DFT results

In₃GaAl₂As₆ [Cm], Ge_{In} center (site 2 of 3), 1 in 9
functional: DFT-HSE06
remark: doubtful: it includes the strain energy of another functional's geometry
energy of substitution: 1.55 eV

Ca4Bi2O [I4/mmm], Cl substituting for O, 1 in 5
functional: DFT-r2SCAN
remark: doubtful
energy of substitution: 3.58 eV

LaGaBi₂ [P6/mmm], Te_{Bi} center (next to 4 Bi and 4 La), 1 in 24
functional: DFT-HSE06
energy of substitution: -0.64 eV

Sr₂PtZn₇ [C222], Ni_{Zn} center (site 4 of 5), 1 in 21
functional: DFT-HSE06
remark: doubtful
energy of substitution: 0.25 eV

Cd₂ZnTe₃ [Cc], S_{Te} center (site 2 of 3), 1 in 18
functional: BLYP
remark: doubtful: it includes the strain energy of another functional's geometry
energy of substitution: -0.32 eV

CdHg3Te4 [P-4m2], Zn substituting for Hg (site 2 of 2), 1 in 12
functional: PET-OMAD-S+D3(BJ) (machine-learned potential)
energy of substitution: -0.49 eV

Cu₃AsS₄ [I4̄2m], Bi_{As} center, 1 in 4
functional: DFT-PBEsol
energy of substitution: 0.24 eV

LaIrSiN [P4/nmm], Bi substituting for Ir, 1 in 8
functional: rev-vdW-DF2
remark: doubtful: it includes the strain energy of another functional's geometry
energy of substitution: 5.53 eV

Ga₃Al₂BAs₆ [P3m1], Si_{Al} center (site 1 of 2), 1 in 6
functional: DFT-r2SCAN
energy of substitution: 2.03 eV

Cu₄BiP₁₀ [R3m], Sn_{Bi} center, 1 in 4
functional: r2SCAN+SOC
remark: doubtful: it includes the strain energy of another functional's geometry
energy of substitution: -0.69 eV

Sn₃Br₂I₄ [P3̄m1], In_{Sn} center (next to 3 Br and 3 I), 1 in 12
functional: r2SCAN+rVV10
energy of substitution: 0.23 eV

MgCd2ZnTe4 [Pmm2], Na substituting for Mg, 1 in 4
functional: DFT-HSE06
remark: doubtful: it includes the strain energy of another functional's geometry
energy of substitution: 1.65 eV

BaNiGa2 [Cmcm], Fe substituting for Ni, 1 in 8
functional: PET-OMat-S (machine-learned potential)
energy of substitution: 1.12 eV

3R-InSe, Cu_{Se} center (site 1 of 2), 1 in 14
functional: DFT (LDA)
remark: doubtful: it includes the strain energy of another functional's geometry
energy of substitution: 3.03 eV

rhombohedral perovskite LaGaO₃, Mo_{Ga} center, 1 in 8
functional: DFT-PBEsol
energy of substitution: 1.59 eV

YbCuSb [P63/mmc], Ag substituting for Cu, 1 in 8
functional: MACE-MPA-0 (machine-learned potential)
energy of substitution: 0.15 eV